formula; space group; case; theory; result
LaSbS; No. 129; (101) surface; r2SCAN+rVV10; γ_surf 0.8 J/m²
KMnF₆ (potassium manganese fluoride); No. 148; -; r²SCAN; "density 3.19 g cm⁻³; ΔE vs. competing phases 11 meV atom⁻¹; crystal binding energy relative to isolated atoms 3.69 eV per atom"